DFT results

compound  case  method  remark  ⁶⁷Zn quadrupole coupling constant (C_Q) [MHz]
a-InGaZnO4  Zn atom (bonded to 4 O at 1.89 to 2.06 Å) (the lower in coupling of 2 such), pristine, quenched model 4  HSE06 on r2SCAN geometries  such values missed their lab check; a learned potential made the glass  -26.2